DFT results

r²SCAN+rVV10 predicts that a freestanding (010)-oriented HfO2 thin film 4 cation layers thick, cut from the ferroelectric orthorhombic Pca2_1 phase (c-axis polarization, 2 H2O added to each side of the slab, in-plane cell area 26 Å²) (remark: not checked against measurements; sensitive to the arrangement of H) has an unsigned vacuum potential jump ΔV_vac between opposite faces of 0.00 eV and an ionization potential change ΔI compared with the bare slab (bulk valence band top to vacuum level, both faces averaged) of -0.59 eV.
LDA on r²SCAN+rVV10 geometries gives a free-standing (101) film of 5 cation layers cut from tetragonal (P42/nmc) ZrO2 (indexed on a 3.6 × 3.6 × 5.2 Å cell, with 3 NH3 taken up on each face per 45 Å² cell) (remark: not checked against measurements; it may have no barrier to the lower form; sensitive to the arrangement of H; only metastable) an unsigned vacuum potential jump ΔV_vac between opposite faces of 0.00 eV.